At the HSE06+BSE level, AgBGeS4 [I-4] shows a median energy of optical transitions of 5.816 eV.